## interstitial H near the interface of SiO2 on Si(001) (model 2), 1.2 Å into the Si from interface 1, bonded to 2 Si at charge +1, bonded to 1 O at charge -1
HISS results
remark: one site in one model; the H stays a proton, with its electrons on the stack's own atoms; the same calculation in HSE06 missed its lab check
thermodynamic charge-state transition energy (0/-1) from the top of the silicon valence band: 1.18 eV